Simulation summary

| formula | space group | theory | remark | result |
|---|---|---|---|---|
| BaGe2As2 | No. 105 | r2SCAN+rVV10 | - | compression modulus 52 GPa |
| ZrZn2F8 | No. 12 | r2SCAN shifted to the HSE06 gap | - | direct absorption onset at α = 1 μm⁻¹ 7.74 eV; calculated optical absorption onset relative to Eg 0.67 eV; direct absorption onset at α = 10 μm⁻¹ 8.27 eV; absorption coefficient at 589 nm from direct transitions 0.00 per μm; photovoltaic efficiency limit of a 0.5 μm film from direct optical transitions 0.0 % |
| Cr-jarosite KCr3S2O14H6 | - | r2SCAN+U | - | mh* (ab plane) 2.5 m_0; m*h,∥c 24 m_0 |
| AlFe6V | No. 123 | r2SCAN + spin-orbit coupling | - | MAE/V 0.36 MJ/m³; magnetocrystalline energy 0.031 meV per magnetic atom; anisotropy field Ba 0.58 T; magnetic hardness parameter √(K/(μ₀M_s²)) 0.43; theoretical limit of the magnetic energy product (BH)_max 446 kJ/m³; spin magnetisation 1.55 T |
| Ti6CSe2 | C2/m | DFT-r2SCAN | metallic, and in good metals electrons carry most of the heat | bulk/shear modulus ratio 2.01; speed of longitudinal sound waves 6.56 km/s; vt 3.59 km/s; average speed of sound 4.00 km/s; characteristic Debye temperature Θ 485 K; minimum lattice thermal conductivity κ_min 1.3 W/m·K |
| C6H8AuN3 | No. 12 | r2SCAN+rVV10 shifted to the HSE06 gap | - | index of refraction at 15° to the a-axis for a wavelength of 589 nm 1.90; principal index of refraction at λ = 589 nm with vibration direction 33° from c 1.99; refractive index at 589 nm for light polarized along b 2.45 |
| PuAuRb2O6 | No. 139 | DFT-r2SCAN | - | average volume per atom 16.3 Å^3/atom |
| Cu2Ba2TeSeF2 | No. 99 | r2SCAN + spin-orbit coupling | - | magnitude of the valence-band spin splitting 0.00 meV; VB spin-splitting coefficient α 0.05 eV Å; spin-orbit-induced spin splitting in the conduction band 0.00 meV |
| Pd4Mg4Sr3 | No. 71 | DFT-r2SCAN | - | formation energy -0.53 eV per atom |
| KGdSe2O8 | No. 164 | DFT-r2SCAN | - | Se–O nearest-neighbor distance 1.61 angstrom; Gd–O nearest-neighbor distance 2.27 angstrom; K–O nearest-neighbor distance 2.93 angstrom |
| CrScNaCl6 | No. 15 | r2SCAN+U+rVV10 | - | electric field gradient Vzz at Na -0.47 ×10²¹ V/m²; EFG asymmetry parameter η at the Na site 0.05; absolute value of the nuclear quadrupole coupling constant of sodium 1.17 MHz; max. NQR freq. (Na) 0.586 MHz; electric field gradient Vzz at Sc 1.61 ×10²¹ V/m²; EFG asymmetry parameter η at the Sc site 0.15 |
| Al7Y12P | No. 140 | DFT-r2SCAN | - | magnetization 0.026 T; spin polarization at the Fermi level 19 % |
| C9H5Cl2NO | No. 13 | r2SCAN + spin-orbit coupling | - | magnitude of the valence-band spin splitting 0.00 meV; VB spin-splitting coefficient α 0.00 eV Å; spin-orbit-induced spin splitting in the conduction band 0.00 meV; coefficient α of the linear-in-k spin splitting in the conduction band 0.00 eV Å |
| Sr5BaPo6 | No. 12 | r2SCAN+rVV10 | - | average Bader charge of Ba 1.36 e; average Bader charge of Sr 1.46 e; average Bader charge of Po -1.45 e |
| Ba2Ir7O18 | P-1 | DFT-r2SCAN | - | g(EF) 0.35 per eV per atom |
| Co(H2PO2)Cl·H2O | No. 61 | r2SCAN+U+rVV10 shifted to the HSE06 gap | - | direct absorption onset at α = 1 μm⁻¹ 4.85 eV; calculated optical absorption onset relative to Eg 0.03 eV; direct absorption onset at α = 10 μm⁻¹ 6.90 eV; absorption coefficient at 589 nm from direct transitions 0.00 per μm; photovoltaic efficiency limit of a 0.5 μm film from direct optical transitions 0.0 % |
| Mg6SiO8 | No. 225 | DFT-r2SCAN | - | average Bader charge of Mg 1.75 e; average Bader charge of Si 3.29 e; average Bader charge of O -1.72 e |
| Ni4Sc3Ge2Si2 | No. 71 | DFT-r2SCAN | - | Sc 3d partial density of states at the Fermi level per eV per Sc atom 0.60; Ni 3d partial density of states at the Fermi level per eV per Ni atom 0.61; Ge 4s partial density of states at the Fermi level per eV per Ge atom 0.009; Ge 4p partial density of states at the Fermi level per eV per Ge atom 0.37; Si 3p partial density of states at the Fermi level per eV per Si atom 0.29 |
| RhYSb | No. 189 | DFT-r2SCAN | - | calculated band gap in the presence of spin-orbit coupling 0.00 eV |
| In5TlSe7 | No. 11 | r2SCAN+rVV10 | - | bulk/shear modulus ratio 1.94; speed of longitudinal sound waves 3.31 km/s; vt 1.83 km/s; average speed of sound 2.04 km/s; characteristic Debye temperature Θ 205 K; minimum lattice thermal conductivity κ_min 0.44 W/m·K |
| UIn2I4Cl2 | No. 12 | r2SCAN+rVV10 | - | number of 5s electrons per indium atom in filled states 2.0; band center ε_5s − E_VBM of occupied In states -2.99 eV; number of 5p electrons per indium atom in filled states 0.9; number of 6d electrons per uranium atom in filled states 2.3; number of 5f electrons per uranium atom in filled states 2.9; band center ε_5f − E_VBM of occupied U states -0.76 eV |
| Nb2LaCs3O8 | No. 164 | DFT-r2SCAN | - | mh* (ab plane) 7.2 m_0; m*h,∥c 4.0 m_0 |
| C3H4N3ORbS3 | No. 2 | r2SCAN+rVV10 | - | compression modulus 19 GPa |
| InAgSiS4 | No. 82 | DFT-r2SCAN | - | electric field gradient Vzz at Ag 2.78 ×10²¹ V/m²; EFG asymmetry parameter η at the Ag site 0.00; electric field gradient Vzz at In 0.66 ×10²¹ V/m²; EFG asymmetry parameter η at the In site 0.00; absolute value of the nuclear quadrupole coupling constant of indium 12.3 MHz; max. NQR freq. (In) 2.05 MHz |